Computed values

Compound; Symmetry; System; Theory; Remark; Result
C6H3F3; C2/c, monoclinic; under 2 GPa pressure; HSE06+D3; -; "calculated smallest direct gap 5.590 eV; hole mass (harmonic mean over directions) 3.123 m_e"
Mg2SbPO6; Cmcm, orthorhombic; -; HSE06; doubtful: it includes the strain energy of another functional's geometry; formation energy -2.44 eV per atom
CoPtTi2Si4; Pm; on the lattice of CoPtNi2Si4; r2SCAN+rVV10; -; density of states within about 0.2 eV of the Fermi level 0.551 states/eV per atom
HgRu2P; Cmcm; -; MACE-MPA-0 (machine-learned potential); "doubtful: it relaxed to a cell whose proportions differ from the given one's by over 8%; without LO-TO splitting"; highest zone-center phonon 450 cm⁻¹